Calculated properties

[dielectric-dependent r²SCAN hybrid on r²SCAN geometries] SiC (No. 186), Si-site B impurity at the basal 90° Shockley partial dislocation with C core, 4H polytype, Burgers vector 1/3⟨1-100⟩, line along ⟨11-20⟩, glide plane (0001), core structure: glide set, with the single-period reconstruction, one defect per 12.3 Å of line (remark: the same calculation in r2SCAN missed its lab check in Si): dislocation binding energy of the defect with charge -1, positive if attractive = 0.55 eV